Computed values

- SrPd$_2$AsP$_3$ (No. 44), biaxially strained by +1.6% in the (010) plane, cell otherwise fixed: DFT-r2SCAN mean NN distance 2.431 Å, min. As–1NN distance 2.309 Å, distance from As to its farthest first-shell neighbor 2.552 Å
- Pb$_2$ScBiO$_6$ (No. 148), +1.5% [0001] uniaxial strain, lateral dimensions fixed: DFT-HSE06 mean NN distance 2.194 Å, min. Sc–1NN distance 2.120 Å, distance from Sc to its farthest first-shell neighbor 2.120 Å
- NiZn$_2$O$_4$ (No. 74), biaxially strained by -2.25% in the (010) plane, cell otherwise fixed: DFT-r2SCAN mean NN distance 1.891 Å, min. Ni–1NN distance 1.847 Å, distance from Ni to its farthest first-shell neighbor 1.907 Å
- NiAl$_3$ (No. 47), biaxially strained by +1.6% in the (001) plane, cell otherwise fixed: DFT-r2SCAN mean NN distance 2.628 Å, min. Ni–1NN distance 2.654 Å, distance from Ni to its farthest first-shell neighbor 2.828 Å
- Sc2RuAu (Fm-3m), on the lattice of Sc2RuPd: DFT-r2SCAN mean NN distance 2.804 Å, ⟨d⟩ from the Au site to its 8 NNs 2.804 Å
- La$_2$Rh$_2$PdSn$_3$ (No. 38), biaxially strained by +2% in the (001) plane, cell otherwise fixed: DFT-r2SCAN mean NN distance 2.843 Å, min. La–1NN distance 3.426 Å, distance from La to its farthest first-shell neighbor 3.621 Å
- ZrNb$_3$N$_4$ (No. 221), with the lattice vectors of ZrSc$_3$N$_4$: DFT-r2SCAN mean NN distance 2.263 Å, ⟨d⟩ from the Nb site to its 6 NNs 2.263 Å
- RhPtNiGa (F-43m), +2.25% biaxial strain in the (110) plane, other dimensions held: DFT-PBEsol mean NN distance 2.592 Å, min. Rh–1NN distance 2.590 Å, distance from Rh to its farthest first-shell neighbor 2.638 Å
- RuNi$_2$Ga (No. 123), with the lattice vectors of FeNi$_2$Ga: DFT-PBEsol mean NN distance 2.515 Å, ⟨d⟩ from the Ru site to its 12 NNs 2.519 Å
- Hf$_2$IrSi$_2$ (No. 127), applied [100]–[001] shear of +1.5%: DFT-r2SCAN mean NN distance 2.510 Å, min. Hf–1NN distance 2.692 Å, distance from Hf to its farthest first-shell neighbor 3.272 Å
- PbGe$_3$C$_2$ (No. 156), biaxially strained by -2.25% in the (11$\bar{2}$0) plane, cell otherwise fixed: DFT-r2SCAN mean NN distance 2.032 Å, min. Ge–1NN distance 1.925 Å, distance from Ge to its farthest first-shell neighbor 2.178 Å
- GeSe3 (P21/m), +1.6% biaxial strain in the (001) plane, other dimensions held: r2SCAN+rVV10 mean NN distance 2.395 Å, min. Ge–1NN distance 2.591 Å, distance from Ge to its farthest first-shell neighbor 3.152 Å
- RbSrSb (No. 194), with the lattice vectors of KSrSb: DFT-PBEsol mean NN distance 3.405 Å, ⟨d⟩ from the Rb site to its 14 NNs 3.744 Å
- Mo$_3$S$_4$ (No. 148), applied [11$\bar{2}$0]–[0001] shear of +1.5%: DFT-r2SCAN mean NN distance 2.420 Å, min. S–1NN distance 2.411 Å, distance from S to its farthest first-shell neighbor 2.454 Å
- Ta$_5$WCo$_4$ (No. 123), with the lattice vectors of Ta$_5$WMo$_4$: DFT-r2SCAN mean NN distance 2.780 Å, ⟨d⟩ from the Co site to its 8 NNs 2.779 Å
- FeNi3 (I4/mmm), on the lattice of FePd3: DFT-PBEsol mean NN distance 2.701 Å, ⟨d⟩ from the Ni site to its 12 NNs 2.703 Å
- In5GaP3Sb3 (P3m1), on the lattice of In5GaAs3Sb3: DFT-r2SCAN mean NN distance 2.649 Å, ⟨d⟩ from the P site to its 4 NNs 2.629 Å
- Sn$_6$Se$_5$S (No. 189), with the lattice vectors of Pb$_6$Se$_5$S: DFT-r2SCAN mean NN distance 3.061 Å, ⟨d⟩ from the Sn site to its 6 NNs 3.091 Å
- PbSn2Cd2Te5 (I4mm), on the lattice of PbSn2Zn2Te5: DFT-r2SCAN mean NN distance 2.959 Å, ⟨d⟩ from the Cd site to its 6 NNs 3.060 Å
- HfGeSi$_2$O$_8$ (No. 143), biaxially strained by +1.6% in the (0001) plane, cell otherwise fixed: DFT-r2SCAN mean NN distance 1.652 Å, min. Hf–1NN distance 1.924 Å, distance from Hf to its farthest first-shell neighbor 1.939 Å
- FeIn (No. 191), 120° spin configuration: DFT-PBEsol mean NN distance 2.631 Å
- Pb$_2$MgZnSe$_4$ (No. 6), with the lattice vectors of Pb$_2$CdZnSe$_4$: DFT-r2SCAN mean NN distance 2.589 Å, ⟨d⟩ from the Mg site to its 4 NNs 2.579 Å
- WPd8 (I4/mmm), +3.6% shear strain between [100] and [001]: DFT-r2SCAN mean NN distance 2.693 Å, min. W–1NN distance 2.696 Å, distance from W to its farthest first-shell neighbor 2.757 Å
- Ti2S (P63/mmc), on the lattice of Hf2S: DFT-r2SCAN mean NN distance 2.614 Å, ⟨d⟩ from the Ti site to its 3 NNs 2.614 Å